Q: What does HSE06 ΔSCF give for an O atom (bonded to 1 Si at 1.65 Å and 2 In at 2.15 to 2.18 Å; 3.9 Å from the defect's centre; 1.5 Å into the amorphous SiO2 from the interface) at an O vacancy with added H (charge +3; 1.8 Å into the amorphous InGaZnO4 from the interface) in a stack of amorphous SiO2 on an amorphous InGaZnO4 substrate (remark: atoms' shifts narrowly missed their lab check; one small model of the interface; includes a wider rearrangement of the stack; atoms move off their sites; the passivant doesn't stay bonded at the defect; a lower structure may be missing)?
A: The defect-induced shift in the O 1s binding energy of the same atom is 1.19 eV.

Task: estimate the r2SCAN ΔSCF on r2SCAN+rVV10 geometries result for a surface O atom (bonded to 2 La, and to Zr of the adsorbate; 0.1 Å below the adsorbate-free surface's top heavy atom; one of 2 alike) beside the adsorbed product of the step O-H* + O-Zr(NMe2)3* → (O)2Zr(NMe2)2* + HNMe2 (earlier: Zr(NMe2)4 binds at O-H and loses NMe2 as HNMe2) on hydroxylated hexagonal La2O3(0001) (10.0 OH/nm²) (coverage 0.83 per nm²) (remark: its lab check passed, but had no case like this; one of several forms of this termination; the surface is metastable, as it has a lower form; the substrate's O line converged slowly; the product may have lower forms; a little less sure, as it converged slowly).
Answer: O 1s binding energy shift relative to the substrate peak 0.37 eV and final-state component of the O 1s CLS (referenced to the substrate line) 0.22 eV

Task: estimate the r2SCAN ΔSCF on r2SCAN+rVV10 geometries result for an O atom (bonded to C, and to Al of the surface) of intact adsorbed hexafluoroacetylacetone (enol) on F-terminated amorphous Al2O3 (7.2 F nm⁻²) (coverage 0.90 per nm²) (remark: not checked against measurements; one small patch, and a learned potential made the glass; the surface is metastable, as it has a lower form).
Answer: O 1s binding energy shift with respect to O bonded to C in Hhfac vapor 0.45 eV, initial-state part of the O 1s shift (relative to O bonded to C in gaseous Hhfac) 1.19 eV and final-state shift ΔE_f of the O 1s level relative to O bonded to C in gaseous 1,1,1,5,5,5-hexafluoro-2,4-pentanedione -0.74 eV

Task: estimate the r2SCAN ΔSCF result for an O atom (neighbours Ga at 1.80 Å (which has 4 O), Ga at 1.83 Å (5 O); 2.92 Å from the defect) at an O vacancy holding one H (charge -1; as H on metal; the missing O was bonded to 3 Ga; nearest metals Ga at 1.7 Å, Ga at 1.7 Å, Ga at 1.7 Å, Ga at 3.5 Å and Ga at 3.7 Å) in amorphous In-Ga-Zn oxide (In:Ga:Zn = 1:4:1) (remark: not checked against measurements; a learned potential made the glass; metals trap two of the electrons, and in HSE06 such forms are almost never as stable as charge +1; without the cell's charged background, about 0.2 eV higher per unit of positive charge).
Answer: O 1s XPS binding energy shift vs. the mean over O atoms in the defect-free film -1.24 eV

Task: estimate the RPBE ΔSCF on r2SCAN+rVV10 geometries result for an O atom (bonded to 3 Pt of the surface) of adsorbed atomic O on bare Pt(111) (coverage 0.94 per nm²) (remark: not checked against measurements).
Answer: O 1s BE shift from O with 2 bonded H neighbors in H2O vapor (WF of the adsorbate-free surface added) -4.31 eV

Task: estimate the LAK ΔSCF on r2SCAN geometries result for an O atom (bonded to 1 Ti at 1.92 Å and 2 Zr at 2.02 to 2.27 Å; 2.8 Å from the defect's centre; 2.1 Å into the monoclinic ZrO2(010) from the electrode's outer plane) at C on N's site (in the electrode's outer plane) in a stack of TiN(001)/m-ZrO2(010)/TiN(001) (+5.5 O/nm²) (remark: atoms' shifts narrowly missed their lab check; one small model of the interface).
Answer: defect-induced shift in the O 1s binding energy of the same atom -0.07 eV

Task: estimate the r2SCAN ΔSCF on HSE06 geometries result for an O atom (bonded to 4 Hf at 2.17 to 2.24 Å; 3.1 Å from the defect's centre; 2.6 Å into the monoclinic HfO2 from the interface) at an O vacancy (charge -1; spin moment 1 μB; 0.8 Å into the monoclinic HfO2 from the interface) in a stack of monoclinic HfO2(001) film on an amorphous SiO2 substrate (remark: atoms' shifts narrowly missed their lab check; one small model of the interface; the mean of any spin-split line).
Answer: defect-induced shift in the O 1s binding energy of the same atom -0.28 eV

Q: What does r2SCAN ΔSCF on HSE06 geometries give for an O atom (bonded to 3 Al at 1.78 to 1.92 Å; 2.7 Å from the defect's centre; 0.5 Å into the amorphous Al2O3 from the interface) at interstitial O (charge -2; 0.4 Å into the amorphous SiO2 from the interface) in a stack of amorphous Al2O3 on an amorphous SiO2 substrate (remark: atoms' shifts narrowly missed their lab check; one small model of the interface; includes a wider rearrangement of the stack; atoms move off their sites; a lower structure may be missing)?
A: The ΔBE(O 1s) vs. the interior mean of defect-free amorphous Al2O3 is -2.22 eV.

Q: What does PBEsol ΔSCF on HSE06 geometries give for an O atom (bonded to 2 Si at 1.61 to 1.70 Å with an angle of 161°; 1.7 Å from the defect's centre; at the Si0.5Ge0.5/SiO2 interface at the channel's lower face) at a Si dangling bond (backed by one Ge, one O and one Si) (charge -1; at the Si0.5Ge0.5/SiO2 interface at the channel's lower face) in a stack of HfO2/SiO2 on Si0.5Ge0.5(001) strained to Si (remark: atoms' shifts narrowly missed their lab check; one small model of the interface; the alloy is an ordered stand-in)?
A: The defect-induced shift in the O 1s binding energy of the same atom is -0.86 eV, the initial-state component of the O 1s CLS vs. the same atom in the defect-free cell is -0.64 eV and the final-state (screening) contribution to the O 1s binding energy shift relative to the same atom in the defect-free structure is -0.22 eV.

Task: estimate the HSE06 ΔSCF on r2SCAN geometries result for an O atom (neighbours Ga at 1.84 Å (which has 4 O), Zn at 2.04 Å (5 O), In at 2.15 Å (5 O), In at 2.50 Å (5 O); 2.38 Å from the defect) at an O vacancy with one H 4.3 Å away (charge +1; as H on metal; the missing O was bonded to 3 Ga and 1 Zn; the metals nearest to the vacant site are Ga at 2.1 Å, Zn at 2.2 Å, Ga at 2.4 Å, Ga at 2.5 Å and Ga at 3.1 Å) in amorphous InGaZnO4 of low density (5.53 g/cm³) (remark: not checked against measurements; a learned potential made the glass; the structure isn't a minimum in HSE06; without the cell's charged background, about 0.2 eV higher per unit of positive charge).
Answer: O 1s XPS binding energy shift vs. the mean over O atoms in the defect-free film 0.37 eV

Q: What does LAK ΔSCF on r2SCAN geometries give for an O atom (neighbours Ga at 1.88 Å (which has 4 O), Ga at 1.88 Å (4 O), Ga at 1.89 Å (5 O)) in In-Ga-Zn oxide (amorphous, 2:3:1 metal atomic ratio) (defect-free, quenched sample 3) (remark: not checked against measurements; a learned potential made the glass)?
A: The O 1s XPS binding energy shift vs. the mean over O atoms in the defect-free film is 0.66 eV.

Task: estimate the PBEsol ΔSCF on r2SCAN+rVV10 geometries result for an O atom (in Cl3HMoO; bonded to H and Mo, and to Hf of the surface) of the adsorbed product of the step O-MoCl4* + H2O → O-MoCl3(OH)* + HCl (earlier: MoCl5 binds at O-H and loses Cl as HCl) on hydroxylated m-HfO2(-111) slab with 2.3 singly coordinated and 2.3 bridge-bonded OH groups per nm² of surface (coverage 0.76 per nm²) (remark: not checked against measurements; the product may have lower forms).
Answer: ΔE_B(O 1s) relative to O bound to 2 H in H2O(g) -3.03 eV

Q: What does HSE06 ΔSCF on r2SCAN geometries give for an O atom (neighbours Ga at 1.89 Å (which has 5 O), In at 2.11 Å (5 O), In at 2.14 Å (5 O), In at 2.36 Å (6 O)) in amorphous In-Ga mixed oxide with a molar In-to-Ga ratio of 1:2 (defect-free, quenched sample 4) (remark: not checked against measurements; a learned potential made the glass)?
A: The O 1s XPS binding energy shift vs. the mean over O atoms in the defect-free film is -0.12 eV.

Task: estimate the r2SCAN ΔSCF on HSE06 geometries result for an O atom (bonded to 2 Si at 1.70 to 1.73 Å and 1 Zr at 2.27 Å; 3.7 Å from the defect's centre; 0.1 Å into the amorphous Hf0.5Zr0.5O2 from the interface) at an O vacancy (charge +2; 3.1 Å into the amorphous SiO2 from the interface) in a stack of amorphous Hf0.5Zr0.5O2 on an amorphous SiO2 substrate (remark: atoms' shifts narrowly missed their lab check; one small model of the interface; includes a wider rearrangement of the stack).
Answer: defect-induced shift in the O 1s binding energy of the same atom 1.76 eV

Task: estimate the r2SCAN ΔSCF on HSE06 geometries result for an O atom (bonded to 3 Hf at 2.10 to 2.14 Å; 5.7 Å into the amorphous HfO2 from the interface) in a stack of amorphous HfO2 on amorphous InGaZnO4 (remark: atoms' shifts narrowly missed their lab check; one small model of the interface).
Answer: oxygen 1s binding energy minus its average over the interior of the amorphous HfO2 layer -0.01 eV

Q: What does RPBE ΔSCF on r2SCAN+rVV10 geometries give for an O atom (in CH3O; bonded to C, and to Ta of the surface) of reacted SiMe3(OMe) (split into C3H9Si (on N) and CH3O (on Ta)) on bare cubic TaN(100), distorted (coverage 0.65 per nm²) (remark: not checked against measurements; the thin slab distorts; the surface is metastable, as it has a lower form; the slab is probably too thin, so it may be 0.4 eV off; other products may be lower)?
A: The core-level O 1s binding-energy shift (relative to O bonded to C and Si in gaseous SiMe3(OMe), after adding the adsorbate-free surface's work function) is -2.80 eV.